compound, symmetry, system, method, remark, result, lab value
cubic terbium trihydride, #225, -, HSE06, 4f levels left out, calculated E_gap 0.00 eV, -
trigonal Si8 Sr1 (0001), #164, another cut, r²SCAN, -, surface formation energy 1.53 J/m², -
monoclinic Ge2 Mo1 O7, #5, -, r²SCAN, -, formation energy per atom -1.79 eV atom⁻¹, -
MgTcO3, R3c, -, HSE06, -, calculated direct band gap 2.95 eV; volumetric mass density 5.39 g/cc; energy above the convex hull of competing phases 16 meV atom⁻¹, -
triclinic La1 N5 Sr3 W1, #1, -, r²SCAN, -, net magnetic moment μ 0.00 μB/atom, -
TiPtCu2, Pmmn, -, r²SCAN, -, formation energy per atom -0.49 eV atom⁻¹, -
SiAs4O12, Cmmm, -, r²SCAN, -, net magnetic moment μ 0.00 μB/atom, -
BiGa3O6, P21/c, -, r2SCAN+rVV10, -, formation energy per atom -1.91 eV atom⁻¹, -
rhombohedral Al1 Ni12 O26, #148, -, r²SCAN, -, net magnetic moment μ 0.02 μB/atom, -
rhombohedral Fe5 Ga4, #166, -, "the learned potential PET-OMATPES, at its own relaxed structure and not DFT's", -, volume after relaxation with a machine learning potential 13.86 A^3/atom; MLIP formation energy (MLIP-relaxed structures) -0.037 eV atom⁻¹; energy relative to competing phases from a machine-learning potential at its own optimized geometries 84 meV atom⁻¹, -
monoclinic Cd3 Ir1 O6, #13, -, r²SCAN, -, net magnetic moment μ 0.00 μB/atom, -
CoTiO4, I41md, -, r2SCAN+U, -, net magnetic moment μ 0.17 μB/atom, -
hexagonal Mn1 Sn4 Ti1, #180, -, r²SCAN, -, "maximum local magnetic moment 3.66 μ_B; μ_0M 0.27 T; absolute value of the spin polarization at E_F 12 %; lowest energy among non-FM spin configurations, referenced to FM 46 meV per magnetic atom", -
W4Si3, P6/mmm, -, r²SCAN, -, formation energy per atom 0.16 eV atom⁻¹, -
cubic zinc(II) oxide, #216, -, r²SCAN, -, shear modulus G 41 GPa; modulus of elasticity 113 GPa, "ZnO (P63mc): Young's modulus = 122 GPa (single crystal); ZnO (zincite, P63mc): shear modulus = 44.2 GPa (polycrystal, 298 K, 99% dense, ultrasonic interferometry)"
orthorhombic Mo13 Ti3, #38, -, r²SCAN, -, volumetric mass density 9.25 g/cc; energy above the convex hull of competing phases 29 meV atom⁻¹; E_coh 5.55 eV atom⁻¹; density of states at the Fermi energy 0.54 per eV per atom, -
tetragonal Ba1 Cs2 Sn1 Te4 (110), #121, another cut, r2SCAN+rVV10, may be polar, surface formation energy 0.52 J/m², -
V4SiAs4, P21/m, -, r2SCAN+rVV10, -, formation energy per atom -0.56 eV atom⁻¹, -
monoclinic F4 Li1 Mn1, #12, -, r2SCAN+U, -, first-step weight loss due to F2 release 6.9 %, -
monoclinic Ca2 F12 Li2 Nd1 Y1, #5, -, r2SCAN0, -, formation energy per atom -4.15 eV atom⁻¹, -
triclinic Cu1 O10 Zn9, #1, -, r2SCAN+U+rVV10, -, formation energy per atom -1.57 eV atom⁻¹, -
cubic Nb7 Sb8 Te6, #229, "double counting: fixed, bands: pbesol, kelvin: 600", PBEsol+DMFT at 600 K with a fixed double counting, -, magnetic-ion PDOS normalized to the total DOS at the poorer DMFT gap edge (0 when the gap is absent or determined by a wide band) 0.00 %, -
MgTiWO6, P3, -, r²SCAN, -, net magnetic moment μ 0.00 μB/atom, -
tetragonal Co1 O2 Zn1, #122, -, r2SCAN+U, -, formation energy per atom -1.46 eV atom⁻¹, -